r2SCAN gives a substitutional Mn impurity at the Mo site (site 1 of 2) in tetragonal Nb$_4$WMo$_3$ (P4/mmm, tetragonal) (substitution level 1/12) a substitution energy E$_{sub}$ of 0.61 eV. WC predicts that Pb substituting for In in BaInSnH (P3m1) (1 in 9) (remark: doubtful: it includes the strain energy of another functional's geometry) has a substitution energy E$_{sub}$ of 0.95 eV. PET-OMAD-S (machine-learned potential) gives Y substituting for La in La2Pd4ZnAl3 (C222) (1 in 8) (remark: doubtful: it relaxed to a cell whose proportions differ from the given one's by over 8%) a substitution energy E$_{sub}$ of -0.08 eV. PBEsol predicts that a substitutional Si impurity at the As site (site 1 of 2) in hexagonal Al$_3$PAs$_2$ (P6$_3$mc, hexagonal) (substitution level 1/16) (remark: doubtful) has a substitution energy E$_{sub}$ of 2.01 eV.